We ran MEAM (force field) on L10 NiFe [P4/mmm] and found that its G_VRH is 70.91 GPa, its Young's modulus (Voigt–Reuss–Hill average) is 188.0 GPa, its c11 is 332.9 GPa, its c12 is 90.92 GPa, its c13 is 111.0 GPa and its c33 is 325.6 GPa.
We ran r²SCAN on Cd4CoCu3 [P4/mmm] (remark: doubtful) and found that its G_VRH is 33.47 GPa, its Young's modulus (Voigt–Reuss–Hill average) is 90.35 GPa, its c11 is 167.0 GPa, its c12 is 40.96 GPa, its c13 is 93.06 GPa and its c33 is 114.2 GPa.
When Mn2Ir5Rh5 [Pmmm] (1 + 1 superlattice) is calculated with MACE-MPA-0 (machine-learned potential), the G_VRH is 159.2 GPa, the Young's modulus (Voigt–Reuss–Hill average) is 402.0 GPa, the Poisson's ratio (Voigt–Reuss–Hill average) is 0.263, the speed of sound (longitudinal, polycrystalline) is 5.634 km/s, the shear sound speed (polycrystalline) is 3.197 km/s and the Debye temperature Θ_D from the average sound velocity is 438.2 K.
When Y₆HfTiO₂ [No. 51] (2/2 SL) is calculated with MACE-MPA-0 (machine-learned potential), the G_VRH is 45.19 GPa, the Young's modulus (Voigt–Reuss–Hill average) is 113.4 GPa, the Poisson's ratio (Voigt–Reuss–Hill average) is 0.254, the speed of sound (longitudinal, polycrystalline) is 4.845 km/s, the shear sound speed (polycrystalline) is 2.781 km/s and the Debye temperature Θ_D from the average sound velocity is 325.8 K.
When Sc2ZrO [P63/mmc] is calculated with SevenNet-l3i5 (machine-learned potential) (remark: doubtful: it relaxed to a cell whose proportions differ from the given one's by over 8%), the G_VRH is 35.79 GPa, the Young's modulus (Voigt–Reuss–Hill average) is 95.34 GPa, the c11 is 194.9 GPa, the c12 is 90.84 GPa, the c13 is 68.05 GPa and the c33 is 90.40 GPa.
When Ti₄InPb [No. 38] (1/1 SL) is calculated with PET-OMat-S (machine-learned potential), the G_VRH is 35.66 GPa, the Young's modulus (Voigt–Reuss–Hill average) is 95.36 GPa, the highest Γ-point phonon frequency of the simulation cell is 243.4 cm^-1, the Poisson's ratio (Voigt–Reuss–Hill average) is 0.337, the speed of sound (longitudinal, polycrystalline) is 4.407 km/s and the shear sound speed (polycrystalline) is 2.185 km/s.
We ran PET-OMat-S (machine-learned potential) on Sc6BC [P2/m] (1 + 1 superlattice) and found that its G_VRH is 22.37 GPa, its Young's modulus (Voigt–Reuss–Hill average) is 59.60 GPa, its Poisson's ratio (Voigt–Reuss–Hill average) is 0.332, its speed of sound (longitudinal, polycrystalline) is 5.478 km/s, its shear sound speed (polycrystalline) is 2.746 km/s and its Debye temperature Θ_D from the average sound velocity is 335.2 K.
We ran MACE-MPA-0 (machine-learned potential) on BaPtGaGe₂ [No. 107] and found that its G_VRH is 32.66 GPa, its Young's modulus (Voigt–Reuss–Hill average) is 84.54 GPa, its c11 is 115.2 GPa, its c12 is 40.78 GPa, its c13 is 46.75 GPa and its c33 is 117.8 GPa.
We ran MACE-MPA-0+D3(BJ) (machine-learned potential) on YLuH₂ClI₃ [No. 156] (1/1 SL) and found that its G_VRH is 20.10 GPa, its Young's modulus (Voigt–Reuss–Hill average) is 49.21 GPa, its c11 is 104.3 GPa, its c12 is 29.40 GPa, its c13 is 6.44 GPa and its c33 is 30.31 GPa.
When YbPdSb [F-43m] is calculated with SevenNet-l3i5 (machine-learned potential), the G_VRH is 22.34 GPa, the Young's modulus (Voigt–Reuss–Hill average) is 59.99 GPa, the c11 is 94.29 GPa, the c12 is 48.24 GPa, the c44 is 21.89 GPa and the Poisson's ratio (Voigt–Reuss–Hill average) is 0.343.
When LaYIr₂As₂ [No. 44] (1/1 SL) is calculated with PET-MAD-S 1.6 (machine-learned potential), the G_VRH is 28.03 GPa, the Young's modulus (Voigt–Reuss–Hill average) is 78.29 GPa, the highest Γ-point phonon frequency of the simulation cell is 266.7 cm^-1, the Poisson's ratio (Voigt–Reuss–Hill average) is 0.397, the speed of sound (longitudinal, polycrystalline) is 4.052 km/s and the shear sound speed (polycrystalline) is 1.678 km/s.
When IrSiP [Pmn21] is calculated with PET-OMAD-S (machine-learned potential), the G_VRH is 121.4 GPa, the Young's modulus (Voigt–Reuss–Hill average) is 300.9 GPa, the highest Γ-point phonon frequency of the simulation cell is 520.4 cm^-1, the Poisson's ratio (Voigt–Reuss–Hill average) is 0.239, the speed of sound (longitudinal, polycrystalline) is 6.160 km/s and the shear sound speed (polycrystalline) is 3.606 km/s.
We ran r²SCAN on Fr₂ZnCdAs₂ [No. 187] (2/2 SL) and found that its G_VRH is 16.94 GPa, its Young's modulus (Voigt–Reuss–Hill average) is 42.62 GPa, its c11 is 69.88 GPa, its c12 is 29.62 GPa, its c13 is 8.40 GPa and its c33 is 45.38 GPa.
When Y₆ZnCdN₂ [No. 123] (1/1 SL) is calculated with PET-OMat-S (machine-learned potential), the G_VRH is 39.88 GPa, the Young's modulus (Voigt–Reuss–Hill average) is 100.5 GPa, the c11 is 116.7 GPa, the c12 is 39.82 GPa, the c13 is 50.65 GPa and the c33 is 110.4 GPa.
We ran MACE-MPA-0 (machine-learned potential) on MnPd₂Si [No. 63] (remark: doubtful: it relaxed to a cell whose proportions differ from the given one's by over 8%) and found that its G_VRH is 43.43 GPa, its Young's modulus (Voigt–Reuss–Hill average) is 116.7 GPa, its highest Γ-point phonon frequency of the simulation cell is 371.6 cm^-1, its Poisson's ratio (Voigt–Reuss–Hill average) is 0.344, its speed of sound (longitudinal, polycrystalline) is 4.672 km/s and its shear sound speed (polycrystalline) is 2.278 km/s.
We ran PET-OMat-S (machine-learned potential) on Rb₂MnBr₂Cl₂ [No. 139] (1/1 SL) (remark: not the ground state) and found that its G_VRH is 7.71 GPa, its Young's modulus (Voigt–Reuss–Hill average) is 20.13 GPa, its c11 is 32.76 GPa, its c12 is 11.43 GPa, its c13 is 10.04 GPa and its c33 is 27.53 GPa.